At the r2SCAN level, a free-standing wire, 0.87 nm across and running along [0001], of hexagonal tantalum disilicide (No. 180) (27 atoms per repeat, as Ta9Si18) (remark: partly reconstructed from the ideal cut; magnetic here, unlike the bulk, perhaps spuriously) shows a mean relative bond-length change Δd/d_0 on relaxing the ideal bulk-truncated structure of -0.3 % and a maximum transverse internuclear separation d_max in the wire of 8.0 Å.

At the r2SCAN level, a free-standing 1.33 nm diameter [010] nanowire of IrSi (Pnma) (32 atoms per repeat, as Ir16Si16) shows a mean relative bond-length change Δd/d_0 on relaxing the ideal bulk-truncated structure of -1.2 % and a maximum transverse internuclear separation d_max in the wire of 13.1 Å.